DFT results

Crystal & Case & Theory & Remark & E(slab with both reactants co-adsorbed) − E(slab) − ΣE(isolated molecules) [eV] & ΔE (separated reactants → adsorbed products) [eV] \\
\hline
amorphous SiO2 with 1.4 free OH per nm² & etch step (*O)2SiF2 + HF(g) + H2O(g) → (*O)SiF3 + *OH + H2O(g) (HF breaking the Si-O back bond, with H2O as the proton's relay; once the site has reacted with 1 HF), at the Si that starts bonded to F at 1.58, F at 1.58, O at 1.59 and O at 1.61 Å, whose 1.61 Å bond breaks, 1.45 nm² cell & r²SCAN+rVV10 & not checked against measurements; one patch of a glass that a learned potential made; one site of one small amorphous model; the surface is metastable, as it has a lower form & -1.34 & -1.50 \\